Ba2Mg(NH2)6 [R-3] by DFT-r2SCAN -> heat of formation -0.58 eV atom⁻¹